Nb6CuAsP (space group P-6), +2.4% biaxial strain in the (0001) plane, other dimensions held by optB88-vdW => D(E) averaged from about 0.2 eV below to about 0.2 eV above E_F 0.933 states/eV per atom
orthorhombic B1 Rh2 (space group No. 58), at 4 GPa by optPBE-vdW => D(E) averaged from about 0.2 eV below to about 0.2 eV above E_F 0.934 states/eV per atom
hexagonal Al6 Cu1 Pt1 (space group No. 187) by LDA => D(E) averaged from about 0.2 eV below to about 0.2 eV above E_F 0.447 states/eV per atom
PtCd4 (space group Ccce), on the lattice of PtSn4 by PBEsol => D(E) averaged from about 0.2 eV below to about 0.2 eV above E_F 0.399 states/eV per atom
trigonal S2 Se4 Ta1 W2 (space group No. 156), at 1 GPa by TM => D(E) averaged from about 0.2 eV below to about 0.2 eV above E_F 0.303 states/eV per atom
hexagonal Ge1 Ni1 V1 (space group No. 187) by LDA => D(E) averaged from about 0.2 eV below to about 0.2 eV above E_F 1.052 states/eV per atom, mean carrier speed at the Fermi energy 1.837 10⁵ m/s
orthorhombic Cu2 Te1 (space group No. 63), -1% biaxial strain in the (010) plane by HSE06+D3(BJ) => D(E) averaged from about 0.2 eV below to about 0.2 eV above E_F 0.311 states/eV per atom
monoclinic ordered SrSi0.25Ge0.75 (space group No. 8) by BEEF-vdW => D(E) averaged from about 0.2 eV below to about 0.2 eV above E_F 0.355 states/eV per atom
orthorhombic Ag7 Al1 (space group No. 69) by PBEsol => D(E) averaged from about 0.2 eV below to about 0.2 eV above E_F 0.283 states/eV per atom
orthorhombic Co1 Mo1 (space group No. 62) by LDA => D(E) averaged from about 0.2 eV below to about 0.2 eV above E_F 1.147 states/eV per atom
monoclinic Ta7 Ti3 (space group No. 12) by BEEF-vdW => D(E) averaged from about 0.2 eV below to about 0.2 eV above E_F 1.772 states/eV per atom
HfTe (space group P-6m2) by OFR2 => D(E) averaged from about 0.2 eV below to about 0.2 eV above E_F 0.121 states/eV per atom
orthorhombic B4 V1 W1 (space group No. 47), -1% uniaxial strain along [100] by HISS+SOC => D(E) averaged from about 0.2 eV below to about 0.2 eV above E_F 0.284 states/eV per atom, E(ε) − E(0) 1.684 meV atom⁻¹, uniaxial stress (+ tensile, − compressive) -6.580 GPa
tetragonal Ni2 Pt5 Ru1 Ti2 (space group No. 123), on the lattice of Ti2RuNi2Al5 by HSE06 => D(E) averaged from about 0.2 eV below to about 0.2 eV above E_F 0.856 states/eV per atom
tetragonal Ca1 Co2 Ga2 (space group No. 139) by HISS+SOC (remark: doubtful: it relaxed to a cell whose proportions differ from the given one's by over 8%) => D(E) averaged from about 0.2 eV below to about 0.2 eV above E_F 0.064 states/eV per atom
rhombohedral As2 Mg1 Sn2 (space group No. 166) by HSE06 => D(E) averaged from about 0.2 eV below to about 0.2 eV above E_F 0.242 states/eV per atom
tetragonal Fe2 Mn1 Nb3 (space group No. 123) by r2SCAN => D(E) averaged from about 0.2 eV below to about 0.2 eV above E_F 0.622 states/eV per atom, electron spin polarization in an energy window around E_F 38.94 %, largest atomic spin magnetic moment 1.809 μ_B
LiIr2AgO6 (space group R3), +2% uniaxial strain along [11-20] by PBEsol => D(E) averaged from about 0.2 eV below to about 0.2 eV above E_F 0.640 states/eV per atom, E(ε) − E(0) 2.025 meV atom⁻¹, uniaxial stress (+ tensile, − compressive) 3.176 GPa
Hf6P2As (space group P-62m) by HSE06 => D(E) averaged from about 0.2 eV below to about 0.2 eV above E_F 0.448 states/eV per atom
Lu4FeMg3 (space group P4/mmm) by r2SCAN+rVV10 => D(E) averaged from about 0.2 eV below to about 0.2 eV above E_F 0.498 states/eV per atom
tetragonal Au1 Hg1 Sc1 (space group No. 123) by HSE06 => D(E) averaged from about 0.2 eV below to about 0.2 eV above E_F 0.338 states/eV per atom
cubic Ge1 Li3 (space group No. 225) by PBEsol+SOC => D(E) averaged from about 0.2 eV below to about 0.2 eV above E_F 0.327 states/eV per atom
rhombohedral B1 Ga1 In3 Sb5 (space group No. 160), -2% uniaxial strain along [0001] by PBEsol => D(E) averaged from about 0.2 eV below to about 0.2 eV above E_F 0.096 states/eV per atom, E(ε) − E(0) 3.413 meV atom⁻¹, uniaxial stress (+ tensile, − compressive) -1.761 GPa
tetragonal Co2 Cu1 Ru2 (space group No. 107) by PBEsol+SOC => D(E) averaged from about 0.2 eV below to about 0.2 eV above E_F 1.282 states/eV per atom, largest atomic spin magnetic moment 0.537 μ_B, maximum absolute site-resolved orbital moment m_orb 0.021 μ_B
tetragonal ordered AmOBr0.5Cl0.5 (space group No. 99), +1% biaxial strain in the (100) plane by r2SCAN (remark: doubtful) => D(E) averaged from about 0.2 eV below to about 0.2 eV above E_F 0.680 states/eV per atom, electron spin polarization in an energy window around E_F 100 %
orthorhombic Hf2 Si4 Ta1 Ti1 (space group No. 47), +1.5% uniaxial strain along [100], other dimensions held by r2SCAN => D(E) averaged from about 0.2 eV below to about 0.2 eV above E_F 0.488 states/eV per atom, E(ε) − E(0) 2.799 meV atom⁻¹, uniaxial stress (+ tensile, − compressive) 3.815 GPa
tetragonal Bi1 In2 N1 (space group No. 129) by r2SCAN => D(E) averaged from about 0.2 eV below to about 0.2 eV above E_F 0.404 states/eV per atom
trigonal Al2 Fe1 O1 Zr4 (space group No. 164), on the lattice of Ti4FeAl2O by GAM (remark: doubtful: it relaxed to a cell whose proportions differ from the given one's by over 8%) => D(E) averaged from about 0.2 eV below to about 0.2 eV above E_F 0.777 states/eV per atom
rhombohedral Be1 Pb1 S1 Te1 (space group No. 160), at 0.5 GPa by optPBE-vdW => D(E) averaged from about 0.2 eV below to about 0.2 eV above E_F 0.276 states/eV per atom
rhombohedral Sn1 Te2 (space group No. 166) by HSE06 => D(E) averaged from about 0.2 eV below to about 0.2 eV above E_F 0.280 states/eV per atom
Sc4RuCo3 (space group P4/mmm) by LDA (remark: doubtful: the k-mesh, or the interpolation on it, may be too coarse) => D(E) averaged from about 0.2 eV below to about 0.2 eV above E_F 0.379 states/eV per atom
tetragonal Ca1 P2 Rh1 Ti1 (space group No. 119) by TM => D(E) averaged from about 0.2 eV below to about 0.2 eV above E_F 0.828 states/eV per atom